DFT results

compound & symmetry & system & functional & remark & result \\
\hline
Pd$_{15}$AuSn$_{4}$ & P4/mmm, #123 & - & mBEEF & - & electronic density of states near the Fermi level (within about 0.4 eV) 0.644 states/eV per atom \\
TiCoAl & I4mm, #107 & neutral Co vacancy (V$_\text{Co}$), 27-atom supercell & rMS-RPBEl & - & electronic density of states near the Fermi level (within about 0.4 eV) 0.910 states/eV per atom \\
ordered Ta$_{0.2}$Nb$_{0.8}$W & P4/mmm, #123 & neutral Nb antisite on the W site (Nb$_\text{W}$) (site 2 of 3), 40-atom supercell & r2SCAN & - & electronic density of states near the Fermi level (within about 0.4 eV) 0.749 states/eV per atom \\
Ti$_{5}$Ir$_{3}$ & P4/mmm, #123 & - & r2SCAN & - & electronic density of states near the Fermi level (within about 0.4 eV) 0.682 states/eV per atom \\
MgLa$_{2}$Pt$_{3}$Sn$_{4}$ & C222, #21 & Zn-on-Sn substitution (Zn$_\text{Sn}$) (site 3 of 3), sublattice concentration 1/12 & PBEsol & - & electronic density of states near the Fermi level (within about 0.4 eV) 0.473 states/eV per atom \\
Mg$_{2}$ScCu & P4mm, #99 & Zn-on-Mg substitution (Zn$_\text{Mg}$) (4-fold site), 25% Zn-doped & vdW-DF-cx & - & electronic density of states near the Fermi level (within about 0.4 eV) 0.629 states/eV per atom \\
Ca$_{2}$LaYAl$_{4}$Si$_{4}$ & C2/m, #12 & - & r2SCAN & - & electronic density of states near the Fermi level (within about 0.4 eV) 0.382 states/eV per atom; Voigt–Reuss–Hill shear modulus 50.03 GPa; Hill-averaged Young's modulus 120.9 GPa; energy of mixing ΔE$_{mix}$ (reference states: CaLaAl$_{2}$Si$_{2}$ and CaYAl$_{2}$Si$_{2}$, both in space group P$\bar{3}$m1) 6.126 meV per atom; Poisson's ratio (Voigt–Reuss–Hill average) 0.208; longitudinal acoustic velocity (polycrystalline average) 6.395 km s⁻¹ \\
Cu2ZnAlSe4 & I-42m & - & TM & - & electronic density of states near the Fermi level (within about 0.4 eV) 0.506 states/eV per atom \\
Ta$_{3}$GaN & Cmcm, #63 & - & LDA & - & electronic density of states near the Fermi level (within about 0.4 eV) 0.411 states/eV per atom \\
Ca$_{4}$Au$_{3}$Sb & I4/mmm, #139 & - & r2SCAN & doubtful & electronic density of states near the Fermi level (within about 0.4 eV) 0.425 states/eV per atom \\
nickel disilicide & Fm$\bar{3}$m, #225 & - & r2SCAN+rVV10 & - & electronic density of states near the Fermi level (within about 0.4 eV) 0.278 states/eV per atom \\
Ru$_{2}$Al$_{3}$ & I4/mmm, #139 & Na-on-Ru substitution (Na$_\text{Ru}$), sublattice concentration 1/10 & r2SCAN & - & electronic density of states near the Fermi level (within about 0.4 eV) 0.296 states/eV per atom \\
Sr$_{4}$CaB$_{3}$N$_{6}$ & Im$\bar{3}$m, #229 & O-on-N substitution (O$_\text{N}$), sublattice concentration 1/12 & MS-B86bl & - & electronic density of states near the Fermi level (within about 0.4 eV) 0.129 states/eV per atom \\
In$_{4}$Ga$_{3}$Te$_{6}$Se & P$\bar{1}$, #2 & neutral Se antisite on the In site (Se$_\text{In}$) (next to 1 Se and 5 Te), 28-atom supercell & LDA & - & electronic density of states near the Fermi level (within about 0.4 eV) 0.411 states/eV per atom \\
NiPd$_{7}$Cu$_{2}$ & Amm2, #38 & - & HSE06 & - & electronic density of states near the Fermi level (within about 0.4 eV) 0.439 states/eV per atom; spin polarisation near the Fermi level -41.83 %; maximum local spin moment 1.481 μ_B \\
ScNbRuRh & F-43m & - & HSE12s & - & electronic density of states near the Fermi level (within about 0.4 eV) 0.688 states/eV per atom \\
Zr$_{3}$MoAl$_{2}$N$_{2}$ & P3m1, #156 & vanadium-on-Zr substitution (site 1 of 3), sublattice concentration 1/12 & PBEsol & - & electronic density of states near the Fermi level (within about 0.4 eV) 0.464 states/eV per atom \\
ordered Hf$_{0.75}$Ti$_{0.25}$C & C2/m, #12 & Ta-on-Ti substitution (Ta$_\text{Ti}$), sublattice concentration 1/6 & HSE06 & - & electronic density of states near the Fermi level (within about 0.4 eV) 0.108 states/eV per atom \\
ZrPdSi & P31m & Al substituting for Si (next to 6 Pd and 3 Zr), 1 in 9 & MS-PBEl & - & electronic density of states near the Fermi level (within about 0.4 eV) 0.484 states/eV per atom \\
Au$_{3}$Cu & Pm$\bar{3}$m, #221 & Pb-on-Au substitution (Pb$_\text{Au}$), sublattice concentration 1/24 & LDA & - & electronic density of states near the Fermi level (within about 0.4 eV) 0.319 states/eV per atom \\
beta′-Mg$_{9}$Si$_{5}$ & - & Bi-on-Mg substitution (Bi$_\text{Mg}$) (11-fold site), sublattice concentration 1/18 & MS-PBEl & - & electronic density of states near the Fermi level (within about 0.4 eV) 0.164 states/eV per atom \\
Ti$_{3}$AgCu$_{4}$ & Pmm2, #25 & neutral Ti vacancy (V$_\text{Ti}$) (next to 8 Cu and 4 Ti), 32-atom supercell & N12 & - & electronic density of states near the Fermi level (within about 0.4 eV) 0.925 states/eV per atom \\
B2 PdCu & - & Be-on-Cu substitution (Be$_\text{Cu}$), sublattice concentration 1/16 & PBEsol & - & electronic density of states near the Fermi level (within about 0.4 eV) 0.880 states/eV per atom \\
Zr$_{6}$PtGe$_{2}$ & P31m, #157 & - & HSE06 & - & electronic density of states near the Fermi level (within about 0.4 eV) 0.761 states/eV per atom \\
CaLaCo$_{4}$ & F$\bar{4}$3m, #216 & Sr-on-Ca substitution (Sr$_\text{Ca}$), sublattice concentration 1/4 & HSE06 & doubtful: the cells may be in different spin or electronic states, so their differences needn't come from the stated change & electronic density of states near the Fermi level (within about 0.4 eV) 0.493 states/eV per atom; spin polarisation near the Fermi level -2.82 %; net spin magnetic moment per cell 23.55 μ_B; maximum local spin moment 1.879 μ_B \\
ScRh$_{3}$B$_{4}$ & P6$_{3}$/m, #176 & neutral Rh vacancy (V$_\text{Rh}$), 32-atom supercell & HSEsol & - & electronic density of states near the Fermi level (within about 0.4 eV) 0.174 states/eV per atom \\
Y$_{5}$NiPb$_{3}$ & P6$_{3}$/mcm, #193 & neutral Pb vacancy (V$_\text{Pb}$), 36-atom supercell & BLYP & - & electronic density of states near the Fermi level (within about 0.4 eV) 0.838 states/eV per atom \\
PtSTe & P2$_{1}$/m, #11 & - & HSE06 & - & electronic density of states near the Fermi level (within about 0.4 eV) 0.237 states/eV per atom \\
Ni$_{2}$Au$_{3}$CuSn$_{6}$ & P$\bar{3}$m1, #164 & neutral Sn vacancy (V$_\text{Sn}$) (site 1 of 3), 36-atom supercell & PBEsol & - & electronic density of states near the Fermi level (within about 0.4 eV) 0.420 states/eV per atom \\
CaRh$_{2}$Ge$_{2}$ & P4/nmm, #129 & neutral Rh vacancy (V$_\text{Rh}$) (5-fold site), 30-atom supercell & AM05 & - & electronic density of states near the Fermi level (within about 0.4 eV) 0.450 states/eV per atom \\
Ca$_{8}$BiSb$_{5}$ & I$\bar{4}$, #82 & - & PBEsol & - & electronic density of states near the Fermi level (within about 0.4 eV) 0.593 states/eV per atom \\
La$_{8}$Ge$_{3}$Se$_{5}$ & R$\bar{3}$m, #166 & - & PBEsol & - & electronic density of states near the Fermi level (within about 0.4 eV) 0.353 states/eV per atom \\